DFT-PBEsol run on SrBi₂S₄ (No. 166), Sn atom occupying a Bi lattice site (Sn_Bi), 1 in 8 finished: net spin magnetic moment per cell = 0.976 μ_B, maximum local spin moment = 0.312 μ_B
DFT-r2SCAN run on enargite-type copper(I) tetrathiophosphate, Sb atom occupying a S lattice site (Sb_S) (site 2 of 3), 3.12% Sb finished: net spin magnetic moment per cell = 1 μ_B, maximum local spin moment = 0.166 μ_B
BEEF-vdW run on Ba₂La₂ZnW₂O₁₂ (No. 148), Ta atom occupying a W lattice site (Ta_W), 1 in 4 finished: net spin magnetic moment per cell = 0.990 μ_B, maximum local spin moment = 0.123 μ_B
mTASK run on LiNbO2 (P63/mmc), W substituting for Li, 1 in 8 (remark: doubtful: the moment doesn't fit the electron count, so bands are partly filled on this k-mesh) finished: net spin magnetic moment per cell = 1.247 μ_B, maximum local spin moment = 1.405 μ_B
BEEF-vdW run on cubic Hf3N4 (I-43d), Ni substituting for Hf, 1 in 12 (remark: doubtful: the moment doesn't fit the electron count, so bands are partly filled on this k-mesh) finished: net spin magnetic moment per cell = 1.399 μ_B, maximum local spin moment = 0.734 μ_B
DFT-r2SCAN run on VHf₂NbO₈ (No. 35), neutral missing Hf atom (Va_Hf) (site 2 of 2), 24-atom cell finished: net spin magnetic moment per cell = 0.000 μ_B, maximum local spin moment = 0.000 μ_B
rVV10 run on Mn2SCl2 (C2/m), neutral S vacancy, 30-atom cell finished: net spin magnetic moment per cell = 0.000 μ_B, maximum local spin moment = 4.316 μ_B
MVS run on LiCa₂ReO₆ (No. 12), neutral missing O atom (v_O) (2-fold site), 40-atom cell finished: net spin magnetic moment per cell = 0.000 μ_B, maximum local spin moment = 0.686 μ_B
DFT-PBEsol run on wurtzite-stannite Cu₂MnSiSe₄, Bi atom occupying a Si lattice site (Bi_Si), 1 in 4 finished: net spin magnetic moment per cell = 19 μ_B, maximum local spin moment = 4.109 μ_B
DFT-r2SCAN run on stannite-type CuMn2InSe4 (I-42m), Cr substituting for Mn, 1 in 8 finished: net spin magnetic moment per cell = 1 μ_B, maximum local spin moment = 4.364 μ_B
DFT (LDA) run on Mo₂VReTe₈ (No. 25), Br atom occupying a Te lattice site (Br_Te) (next to 2 Mo and 1 Re), 12.5% Br (remark: doubtful) finished: net spin magnetic moment per cell = 0.415 μ_B
PBEsol+SOC run on InTe (indium(II) telluride) (No. 140), Gd atom occupying an In lattice site (Gd_In) (4-fold site), 1 in 16 (remark: doubtful) finished: net spin magnetic moment per cell = 6.885 μ_B, maximum local spin moment = 6.701 μ_B, magnitude of the largest atomic orbital magnetic moment = 0.162 μ_B
r2SCAN+rVV10 run on MnTiVSe₄ (No. 1), Hf atom occupying a Ti lattice site (Hf_Ti), 1 in 4 finished: net spin magnetic moment per cell = 0.000 μ_B, maximum local spin moment = 4.398 μ_B
r2SCAN+rVV10 run on wolframite-type nickel(II) molybdate (No. 13), Se atom occupying a Ni lattice site (Se_Ni), 1 in 4 (remark: not the ground state) finished: net spin magnetic moment per cell = 4 μ_B, maximum local spin moment = 1.662 μ_B
DFT-r2SCAN run on Ga4Al3N3P4 (Cm), S substituting for N (next to 4 Al), 1 in 9 (remark: doubtful) finished: net spin magnetic moment per cell = 0.248 μ_B, maximum local spin moment = 0.018 μ_B
DFT-r2SCAN run on TiGe₃O₈ (No. 10), neutral missing Ge atom (v_Ge) (site 1 of 2), 48-atom cell (remark: doubtful: the moment doesn't fit the electron count, so bands are partly filled on this k-mesh) finished: net spin magnetic moment per cell = 2.334 μ_B, maximum local spin moment = 0.746 μ_B
RS-DDH run on ZrSnS₃Se (No. 156), La atom occupying a Zr lattice site (La_Zr) (site 2 of 2), 1 in 6 (remark: doubtful) finished: net spin magnetic moment per cell = 1 μ_B, maximum local spin moment = 0.207 μ_B
DFT (LDA) run on Bi₂GeO₅ (No. 8), N atom occupying an O lattice site (N_O) (site 3 of 4), 1 in 20 finished: net spin magnetic moment per cell = 1 μ_B, maximum local spin moment = 0.604 μ_B
DFT-PBEsol run on Rb3Mn2Br7 (I4/mmm), neutral Br vacancy (site 1 of 3), 24-atom cell (remark: not the ground state; doubtful) finished: net spin magnetic moment per cell = 19.07 μ_B
PBEsol+SOC run on HfVBr₆ (No. 162), neutral native Hf interstitial (Hfᵢ), 24-atom cell (remark: doubtful: the moment doesn't fit the electron count, so bands are partly filled on this k-mesh) finished: net spin magnetic moment per cell = 9.363 μ_B, maximum local spin moment = 2.367 μ_B, magnitude of the largest atomic orbital magnetic moment = 0.128 μ_B
DFT-r2SCAN run on Ni₆CuGe (No. 187), neutral missing Ni atom (v_Ni) (site 2 of 2), 24-atom cell (remark: doubtful) finished: net spin magnetic moment per cell = 6.473 μ_B
rev-vdW-DF2 run on ordered SnS₁.₅Se₀.₅ (No. 156), As atom occupying a S lattice site (As_S) (site 4 of 6), 1 in 18 finished: net spin magnetic moment per cell = 0.999 μ_B, maximum local spin moment = 0.213 μ_B
mBEEF run on Mg₂ScBiO₆ (No. 146), Sn atom occupying a Bi lattice site (Sn_Bi), 1 in 4 finished: net spin magnetic moment per cell = 1 μ_B, maximum local spin moment = 0.136 μ_B
rev-vdW-DF2 run on SnSSe (No. 186), Cl atom occupying a Se lattice site (Cl_Se), 25% Cl (remark: doubtful) finished: net spin magnetic moment per cell = 0.312 μ_B, maximum local spin moment = 0.088 μ_B
rVV10 run on TaCl₄ (tantalum(IV) chloride) (No. 12), neutral native Ta interstitial (Taᵢ), 40-atom cell finished: net spin magnetic moment per cell = 1 μ_B, maximum local spin moment = 0.162 μ_B
r2SCAN+rVV10 run on hexagonal mercury oxide, Ir atom occupying a Hg lattice site (Ir_Hg), 8.33% Ir finished: net spin magnetic moment per cell = 1.042 μ_B, maximum local spin moment = 0.604 μ_B
r2SCAN+rVV10 run on Cs₃TeO₄F (No. 215), neutral native F interstitial (Fᵢ), 36-atom cell finished: net spin magnetic moment per cell = 1 μ_B, maximum local spin moment = 0.580 μ_B
DFT-PBEsol run on CaAl₄O₇ (monocalcium dialuminate) (No. 15), C atom occupying an O lattice site (C_O) (site 1 of 4), 1 in 28 finished: net spin magnetic moment per cell = 2 μ_B, maximum local spin moment = 0.978 μ_B
DFT-PBEsol run on In₅GaP₅Sb (No. 25), neutral missing In atom (v_In) (site 2 of 5), 24-atom cell (remark: doubtful) finished: net spin magnetic moment per cell = 0.250 μ_B, maximum local spin moment = 0.029 μ_B
DFT (LDA) run on InSiTe3 (P-31m), W substituting for In, 1 in 6 (remark: doubtful: the moment doesn't fit the electron count, so bands are partly filled on this k-mesh) finished: net spin magnetic moment per cell = 2.732 μ_B, maximum local spin moment = 1.401 μ_B
DFT-r2SCAN run on ferropseudobrookite (ferrous dititanate), neutral missing Fe atom (v_Fe), 48-atom cell finished: net spin magnetic moment per cell = 22 μ_B, maximum local spin moment = 3.754 μ_B
DFT-r2SCAN run on NaIrS₂ (No. 166), As atom occupying a S lattice site (As_S), 1 in 26 finished: net spin magnetic moment per cell = 1 μ_B, maximum local spin moment = 0.144 μ_B